First-principles data

With r2SCAN, we obtain for an O atom (bonded to 3 In and 1 Ga; 2.61 Å from the defect) at interstitial H (charge +1; as a hydroxyl; nearest metals Zn at 2.4 Å, Zn at 2.5 Å, In at 2.6 Å, Ga at 2.6 Å and Ga at 2.8 Å) in amorphous indium gallium zinc oxide with an atomic ratio of In:Ga:Zn = 4:1:1 (remark: not checked against measurements; a learned potential made the glass; without the cell's charged background, about 0.2 eV higher per unit of positive charge; with the core hole its sign may differ) an initial-state O 1s binding-energy shift (relative to its element's mean in the defect-free film) of 0.58 eV and an initial-state O 1s binding-energy shift (relative to the same atom without the defect) of 0.09 eV.

Calculations on Al on Si's site next to P on Si's site in HfSiO4 [I41/amd] (in its lowest form at each charge) with DD-r²SCAN (remark: not checked against measurements) yield a relaxation volume (charge +1, Fermi level at the valence band top) of 3.5 Å³ and a relaxation volume (charge +1, Fermi level at the conduction band bottom) of 7.4 Å³.

Calculations on the recoil ejection of F from the surface of fluorinated monoclinic HfO2(001), with 7.6 bridging F per nm², then modified (O replaced by 2 F: 5.7 per nm²) (kick along the outward normal to the F atom, which has 3 F-Hf bonds to the surface and lies 2.37 Å below the highest atom, 1.06 nm² cell at 0 K, one trajectory after a recoil of 16.62 eV) with r²SCAN molecular dynamics yield a force pulling the F back (at 4.18 fs) of 2.71 eV/Å, a force pulling the F back (at 8.55 fs) of 7.42 eV/Å, a force pulling the F back (at 12.65 fs) of 9.57 eV/Å, a force pulling the F back (at 18.45 fs) of 4.60 eV/Å, a force pulling the F back (at 25.92 fs) of 2.59 eV/Å and a force pulling the F back (at 34.25 fs) of 1.95 eV/Å.

Calculations on a Zn atom (neighbours O at 1.86, 1.91 and 2.02 Å; nearest metal Ga at 2.92 Å) in amorphous gallium zinc oxide with an atomic Ga:Zn ratio of 1:5 (pristine, quenched model 4) with r2SCAN (remark: not checked against measurements; a learned potential made the glass) yield an initial-state Zn 1s binding-energy shift (relative to its element's mean in the defect-free film) of 0.68 eV.

Calculations on dissociation of OH* into H* and O* on the Al-terminated ZrAl3(110) surface of the D0₂₃ phase with rev-vdW-DF2 (remark: not checked against measurements) yield a reaction energy (each species adsorbed separately) of -0.48 eV.

With rev-vdW-DF2, we obtain for a 4-layer stack of GaSe in AbbA BccB CaaC AbbA stacking (sites lettered from the bottom, anions in capitals) (remark: not checked against measurements; sensitive to the choice of valence shells) an interlayer binding energy (per interface) of 15.64 meV/Å².

With CCSD(T)//ωB97X-D3(BJ), we obtain for the appearance of F⁺ from gaseous WOF4(AsH3) under electron impact (co-products: WOF3(AsH3) + 2 e⁻) (remark: not checked against measurements; some of this molecule's thresholds have a large triples correction) a thermochemical threshold energy at 0 K of 22.45 eV.

Calculations on RhCl3* ⟶ RhCl2* + Cl* on a 20.2 nm⁻² Rh-precovered, Si-terminated RhSi(011) surface (MnP type, b < a < c) (lateral cell area: 1.58 nm²) with harmonic transition-state theory on rev-vdW-DF2 (remark: this method missed its lab check on clean surfaces' barriers; the saddle is mainly another motion than the bond's breaking; may be too fast, as any rise to the separated fragments isn't counted) yield a log10 of the reaction probability per collision from the gas (300 °C) of 0.0.

With RPBE//r²SCAN+rVV10, we obtain for the etch step F(g) → F (on the site's own Si), with the surface's Si-Si parted (the first reaction of F• near the Si-Si dimer bond of (*Si)2(*SiF)SiF; biaxially strained by -2%) on F-terminated Si(100)-(2×1) (one F per dimer atom) (1.14 nm² slab model) (remark: r2SCAN+rVV10 missed its lab check on barriers; a barrierless path may exist; another bond may react more easily; semilocal DFT tends to lower or remove radicals' barriers; the etchant has already bound at the start; the saddle covers only part of the step; the saddle may be that of another motion) a reverse barrier of 0.59 eV.

With r2SCAN, we obtain for Sn at the Ir(111)/TiN(111) coincidence interface with Ti-terminated TiN (A = 1.02 nm² per solute, coincidence lattice of 16:13 surface meshes, azimuthal rotation 13.9°, TiN strained by 0.8% and 0.8%) (remark: not checked against measurements; an idealized interface, with no sites tried inside the TiN; the conductor would break within itself first) a free-surface segregation energy from a substitutional site in bulk Ir (negative if bound) (solute on the TiN fracture surface) of -1.51 eV.

With DD-RSH-CAM, we obtain for a manganese-on-lithium substitution in ferroelectric lithium metatantalate (remark: this charge state isn't settled) a distance from the Mn atom to its nearest neighbour, O (charge 0) of 2.07 Å and a displacement of the Mn atom from the lattice site (charge 0) of 0.03 Å.

With r²SCAN on r²SCAN+rVV10 geometries, we obtain for an unsupported 6-cation-layer (001) slab cleaved from ferroelectric o-ZrO2 (Pca21) (polar c axis, 1×2 supercell, 2 OH⁻ adsorbed on the positive surface and as many H⁺ on the negative, 2 Sm substituting for Zr and 1 O vacancy, all per 53 Å² cell, dopants in the central layers) (remark: not checked against measurements; the doped film is only metastable; includes a rearrangement of a face) a solution energy (taking up bixbyite Sm2O3 and giving off monoclinic ZrO2) of -0.065 eV per Sm.

Calculations on a C atom (in CH3In; bonded to 3 H and In) of reacted InMe3 (split into CH3In (on Co and Si), CH3 (on Co and Si) and CH3 (on Si)) on bare CoSi2(111), ending in a Si-Co-Si trilayer (coverage 0.91 per nm²) with r²SCAN on r²SCAN+rVV10 geometries (remark: other products may be lower) yield a Bader charge of C (ground state) of -0.40 e, a Bader charge of C (with the core hole, counting its charge) of -1.18 e and an adsorbate's gain of Bader electrons with the core hole (which overstates the charge transfer) of 0.81.

With LAK on r²SCAN geometries, we obtain for an O atom (bonded to 3 In and 1 Zn; 3.28 Å from the defect) at an O vacancy holding one H (charge +1; as H on metal; the missing O was bonded to 3 In and 1 Zn; nearest metals In at 2.3 Å, In at 2.4 Å, In at 2.4 Å, Zn at 2.7 Å and In at 2.9 Å) in amorphous indium zinc oxide with an atomic In:Zn ratio of 2:1 (remark: such values missed their lab check; a learned potential made the glass; the structure isn't a minimum in HSE06; includes a lasting rearrangement of the glass) a quadrupole coupling C_Q of ¹⁷O of 2.12 MHz.

Calculations on an ordered monolayer of the thiol C4H10S (R-SH → RS* + ½ H2, R = butyl) on bare Nb(110) surface with r²SCAN+rVV10 on rev-vdW-DF2 geometries (remark: this kind of calculation missed its lab check) yield a packing density with the lowest energy per molecule (out of 3.72, 4.34 and 5.21) of 3.72 molecules/nm².

Calculations on the 17 O atoms (those within 4 Å of the defect) at an O vacancy holding two H (charge 0; as two H on metals; the missing O was bonded to 1 In and 2 Ga; nearest metals Ga at 2.0 Å, Ga at 2.2 Å, In at 2.3 Å, Ga at 2.8 Å and Ga at 3.5 Å) in amorphous indium gallium oxide with an atomic In:Ga ratio of 1:2 with r2SCAN (remark: not checked against measurements; a learned potential made the glass) yield a mean initial-state O 1s binding-energy shift (relative to the same atoms without the defect) of 0.00 eV.